DFT results

Mg2ScTaO6 (R3)
functional: HSE
conduction-band effective mass: 1.73 m_0

MoH3F3 (R3m), at 8 GPa
functional: r2SCAN+D3(BJ)
remark: doubtful
conduction-band effective mass: 2.81 m_0

Pb5STe4 (Imm2)
functional: DFT-LDA
remark: doubtful
conduction-band effective mass: 0.89 m_0

KIn3As2Se2 (P-4m2)
functional: SG4
conduction-band effective mass: 0.07 m_0